Simulation summary

Crystal & Symmetry & System & Method & Remark & Energy of substitution [eV] \\
\hline
ZnAs2 & P43212 & In substituting for Zn, 1 in 16 & DFT-LDA & doubtful: it includes the strain energy of another functional's geometry & 0.7 \\
monoclinic BaGa$_{2}$O$_{4}$ & Cc, no. 9 & $\mathrm{Sn_{Ga}}$ defect (site 1 of 2), 1 in 8 & DFT-LDA & doubtful: it includes the strain energy of another functional's geometry & 1.6 \\
orthorhombic Sn$_{4}$Sb$_{3}$Te & Cmmm, no. 65 & $\mathrm{I_{Te}}$ defect, 1 in 4 & r2SCAN+SOC & doubtful: it includes the strain energy of another functional's geometry & -0.1 \\
orthorhombic Rb$_{7}$Au$_{5}$O$_{2}$ & Immm, no. 71 & $\mathrm{N_{O}}$ defect, 1 in 4 & HSE06 hybrid DFT & doubtful: it includes the strain energy of another functional's geometry & 3.9 \\
tetragonal Ti$_{2}$VMo$_{5}$ & I4/mmm, no. 139 & $\mathrm{Ta_{V}}$ defect, 1 in 4 & DFT (PBEsol) & - & -0.2 \\
tetragonal Ti$_{4}$TaN$_{4}$ & I4/m, no. 87 & $\mathrm{Hf_{Ti}}$ defect, 1 in 16 & HSE06 hybrid DFT & - & 0.5 \\
D019 WIr$_{3}$ & - & $\mathrm{Au_{Ir}}$ defect, 1 in 18 & r2SCAN+rVV10 & - & 1.9 \\
beta-KP2SbSe6 & P21 & Sr substituting for K, 1 in 4 & DFT (PBEsol) & - & -1.0 \\
tetragonal ordered Cd$_{0.5}$Zn$_{0.5}$SiP$_{2}$ & I$\bar{4}$, no. 82 & $\mathrm{Hg_{Cd}}$ defect, 1 in 5 & DFT (PBEsol) & - & 0.4 \\
tetragonal CuHg$_{2}$GaTe$_{4}$ & I$\bar{4}$2m, no. 121 & $\mathrm{Sb_{Te}}$ defect, 1 in 16 & MACE-MPA-0 (machine-learned potential) & - & 0.6 \\
hexagonal YInO$_{3}$ & P6$_{3}$cm, no. 185 & $\mathrm{Ru_{In}}$ defect, 1 in 6 & r2SCAN meta-GGA & - & 3.4 \\
orthorhombic Ta$_{3}$B$_{4}$ & Immm, no. 71 & $\mathrm{Mo_{Ta}}$ defect (12-fold site), 1 in 15 & DFT (PBEsol) & - & 1.2 \\
cubic Mn$_{2}$CoAl & F$\bar{4}$3m, no. 216 & $\mathrm{W_{Mn}}$ defect (next to 4 Co and 4 Mn), 1 in 16 & PET-OMat-S (machine-learned potential) & - & -0.1 \\
β-CuCNS & R3m & Al substituting for Cu, 1 in 8 & AM05 & doubtful: it includes the strain energy of another functional's geometry & 1.4 \\
tetragonal Hf$_{4}$MoPd & P4/mmm, no. 123 & $\mathrm{Y_{Hf}}$ defect (next to 9 Hf, 1 Mo and 4 Pd), 1 in 16 & r2SCAN meta-GGA & - & 0.3 \\
triclinic Ga$_{6}$Al$_{2}$N$_{3}$As$_{5}$ & P1, no. 1 & $\mathrm{O_{N}}$ defect (site 2 of 3), 1 in 6 & HSE06 hybrid DFT & doubtful: it includes the strain energy of another functional's geometry & -2.2 \\